DFT results

Formula & Space group & Case & Theory & Remark & Result \\
\hline
YAuPb & F-43m & electrons & HSE06 with spin–orbit coupling & - & max. power factor/τ (T = 300 K) 10 ×10¹⁰ W/(m K² s); max. power factor/τ (T = 600 K) 33 ×10¹⁰ W/(m K² s); max. power factor/τ (T = 900 K) 65 ×10¹⁰ W/(m K² s) \\
BaRu2Ge2 & Fddd & - & r²SCAN & - & phonon cutoff energy 40 meV \\
Sb1 Se2 & C2/m, #12 & - & r²SCAN with spin–orbit coupling & The undoped crystal's own electrons and holes change the coefficient by 10 μV/K or more up to 10¹⁹ per cm³ at 900 K, and the second set's often at heavier doping and lower temperature too. Those values hang on the gap, and on giving electrons and holes the same relaxation time. r2SCAN usually makes a gap too narrow. HSE06 gives these bands a gap of 1.14 eV & carrier concentration n = p in the undoped material at 600 K 2.5e+16 per cm³; carrier concentration n = p in the undoped material at 900 K 8.5e+17 per cm³ \\
O4 Rh1 Sc1 Zn1 & Imma, #74 & electrons in the conduction band & HSE06 with spin–orbit coupling & - & thermopower at 300 K for a doping level of 1e+18 cm⁻³ -423 μV/K; thermopower at 300 K for a doping level of 1e+19 cm⁻³ -231 μV/K; thermopower at 300 K for a doping level of 1e+20 cm⁻³ -79 μV/K; thermopower at 300 K for a doping level of 1e+21 cm⁻³ -50 μV/K \\